First-principles data

At the r²SCAN level, FeLa2N2 (#139) shows a reflectance trough wavelength of 610 nm and a reflectivity at the dip wavelength of 26 %.

According to r²SCAN+rVV10 shifted to the HSE06 gap, BaBr3Rb (#62) has a direct-transition absorption onset at α = 1 × 10⁴ cm⁻¹ of 5.64 eV, a calculated absorption onset relative to the band gap of 0.17 eV, a direct-transition absorption onset at α = 10 × 10⁴ cm⁻¹ of 6.04 eV, an absorption coefficient at 589 nm from direct transitions of 0.00 per μm and an ideal solar conversion efficiency of a 0.5 micron thick PV cell without phonon-assisted absorption of 0.0 %.

According to r²SCAN, Al10Mn2Zr (#63) has a 4d orbital population per Zr atom (occupied states) of 3.1, a centroid of the occupied Zr 4d PDOS (EF = 0) of -2.18 eV, a 3d orbital population per Mn atom (occupied states) of 6.1, a centroid of the occupied Mn 3d PDOS (EF = 0) of -2.09 eV, a 3p orbital population per Al atom (occupied states) of 2.2 and a centroid of the occupied Al 3p PDOS (EF = 0) of -4.12 eV.

According to r²SCAN, Al5NbZr6 (#10) has a formation enthalpy of -0.4 eV atom⁻¹.

At the r²SCAN level, AtFrO6Sr2 (#146) shows a Vzz at the Fr nucleus of 33.9 ×10²¹ V/m², an asymmetry parameter of the electric field gradient at Fr of 0.00, a Vzz at the At nucleus of -0.013 ×10²¹ V/m² and an asymmetry parameter of the electric field gradient at At of 0.00.

According to r²SCAN, Ag3GaSr4 (#25) has a worst-axis resistivity scaling figure of merit ρ0 × λ of 39.3 ×10⁻¹⁶ Ω m².

According to r²SCAN+rVV10, KTe6Zr2 (#38) has an interband ε2 at 0.5 eV of 0.91, an interband ε2 at 0.75 eV of 2.1, an interband ε2 at 1 eV of 3.6, an interband ε2 at 1.25 eV of 3.9, an interband ε2 at 1.5 eV of 6.4 and an interband ε2 at 2 eV of 5.8.

At the r²SCAN level, Ag3BaSi2 (#12) shows a formation enthalpy of -0.2 eV atom⁻¹.

According to r²SCAN, Hf5PdRh4 (#123) has an average volume per atom of 17 Å^3/atom.

According to r²SCAN, AcC2Co (#38) has an average QTAIM atomic volume of Ac of 22.4 Å³, an average QTAIM atomic volume of Co of 13.5 Å³ and an average QTAIM atomic volume of C of 11.3 Å³.

According to r²SCAN, Mn2ZrSe4 (P4122) has a VB effective density of states at room temperature of 1.2e+19 cm⁻³, an E(VB) − E(VB−1) in the spin channel of the valence-band maximum of 0.00 eV and a splitting between the highest spin-up and highest spin-down valence states of 0.24 eV.

At the r²SCAN+rVV10 level, Ce3Cs3Te8Th (#166) shows a mean Bader charge on cesium atoms of 0.78 e, a mean Bader charge on cerium atoms of 1.72 e, a mean Bader charge on thorium atoms of 2.07 e and a mean Bader charge on tellurium atoms of -1.20 e.